Computed values

Within vdW-DF-cx, Cd$_2$MnS$_3$ in P6$_3$mc (lattice fixed to that of Cd$_2$ZnS$_3$) is found to have a calculated energy band gap of 0.64 eV.

Ba2Zr2AsP in Imma was studied in DFT-HSE06, where its volume equals 32.6 A^3/atom.

Within RPA@r²SCAN, Ni$_2$AuIn in P4/mmm is found to have an E$_f$ of -0.13 eV per atom.

SrCuIn$_2$Ge in I4mm was studied in SevenNet-l3i5 (machine-learned potential), where its lowest optical phonon frequency at Γ (imaginary shown as negative) equals 42.28 cm-1.

Within DFT-HSE06, MnPtCu2 in I4/mmm is found to have a volume of 13.7 A^3/atom.

Within MACE-MPA-0 (machine-learned potential), HfPtGa2 in Cmcm is found to have a Voigt–Reuss–Hill shear modulus of 58.18 GPa, an E$_{VRH}$ of 155.7 GPa, a highest Γ-point phonon frequency of the simulation cell of 230.5 cm-1, a ν (Hill average) of 0.338, a longitudinal wave speed c$_L$ in a polycrystal of 4.334 km s⁻¹ and a polycrystalline transverse sound velocity of 2.143 km s⁻¹.

Within BLYP, Ba2Zn2BiSbF2 in P4mm is found to have a volume of 26.9 A^3/atom.

Within DFT-PBEsol, AgLaCuGa$_2$ in I-4m2 is found to have a ρλ perpendicular to the c-axis of 12.98 10⁻¹⁶ Ω m², a ρλ product along [001] of 9.534 10⁻¹⁶ Ω m², a ν (Hill average) of 0.344, a longitudinal wave speed c$_L$ in a polycrystal of 4.149 km s⁻¹, a polycrystalline transverse sound velocity of 2.022 km s⁻¹ and a θ$_D$^el of 252.3 K.

Within B1WC, K$_2$PdO$_3$ in C2/m is found to have a calculated energy band gap of 2.02 eV.

Ir$_2$Si in I4/mmm (lattice fixed to that of Pt$_2$Si) was studied in DFT-HSE06, where its near-Fermi-level density of states (DOS, window half-width ≈ 0.2 eV) equals 0.579 states/eV per atom and its ⟨v$_F$⟩ equals 8.445 10⁵ m/s.

MgCd2AsClI2 in Pm was studied in r²SCAN+D3(BJ), where its ε$_∞$ (isotropic average) equals 4.622 and its directionally averaged long-wavelength refractive index equals 2.150.

Within DFT-HSE06, Cu$_2$MgSnSSe$_3$ in Cm is found to have a calculated energy band gap of 1.14 eV.

Within r²SCAN+SOC, MgTiAuPd in F-43m is found to have a volume of 16.3 A^3/atom.

Within MACE-MPA-0 (machine-learned potential), Ba$_2$LaZrO$_6$ in C2/m is found to have a compression modulus of 92 GPa.

Within DFT-HSE06, ordered CdSn$_{0.5}$Ge$_{0.5}$N$_2$ in I-4 is found to have a calculated energy band gap of 1.28 eV.

Within HISS, Ag3PS4 in I-42m (remark: doubtful) is found to have a directional harmonic mean hole mass ⟨1/m$_h$*⟩⁻¹ of 0.747 m_e.

ordered MgVI$_{0.5}$Br$_{3.5}$ in Cm was studied in rVV10 (remark: not the ground state), where its directional harmonic mean hole mass ⟨1/m$_h$*⟩⁻¹ equals 2.756 m_e, its Voigt–Reuss–Hill shear modulus equals 11.96 GPa, its E$_{VRH}$ equals 30.56 GPa, its highest Γ-point phonon frequency of the simulation cell equals 265.2 cm-1, its largest on-site spin moment equals 2.655 Bohr magnetons and its ΔH$_{mix}$ relative to MgVI$_4$ (P2/m) and MgVBr$_4$ (P2/m) equals 5.178 meV atom⁻¹.

Ga$_5$Sb$_3$Te$_3$ in Pmm2 was studied in DFT-PBEsol, where its volume equals 29.8 A^3/atom.

Within PET-MAD-S 1.6 (machine-learned potential), Ba3Hf3Sb2P4 in P-1 is found to have an E$_f$ of -1.19 eV per atom.

Within OFR2, CaRhP in P-6m2 is found to have a ⟨v$_F$⟩ of 4.782 10⁵ m/s.

Mg$_3$Y$_2$Hf in P4/mmm was studied in PET-OMAD-S (machine-learned potential), where its lowest optical phonon frequency at Γ (imaginary shown as negative) equals 80.04 cm-1.

Within DFT-r2SCAN, Ga4N3As in P3m1 (+3% uniaxial strain along [1-100]) is found to have a lattice parameter a of 3.430 Å, a unit cell dimension c of 11.20 Å, a density of 5.876 g/cm³, a mean nearest-neighbor separation of 2.006 Å, a shortest As–X distance (X in the first shell) of 2.292 Å and a first-shell As bond distance (max.) of 2.462 Å.

TaNi$_3$ in Pm-3n was studied in MS1, where its near-Fermi-level density of states (DOS, window half-width ≈ 0.2 eV) equals 0.894 states/eV per atom.

Sr$_2$RuGa in R3m (under biaxial strain of +0.75% in the (0001) plane) was studied in DFT-HSE06 (remark: without LO-TO splitting), where its highest-frequency Γ mode without LO–TO splitting equals 234 cm-1.